Calculated properties

Crystal & Symmetry & Functional & Result \\
\hline
La$_3$Si$_2$O$_8$F & C2/c & r²SCAN & mean La Bader volume 18.3 Å^3; mean Si Bader volume 2.7 Å^3; mean O Bader volume 14.9 Å^3; mean F Bader volume 17.9 Å^3 \\
Ca$_2$PtAl & R3m & r2SCAN+rVV10 & shear elastic modulus 7.6 GPa; modulus of elasticity 21.2 GPa; Poisson's ratio σ 0.39; ρ$_{calc}$ 4.33 g/cm^3; B 25.4 GPa; universal elastic anisotropy index 3.2 \\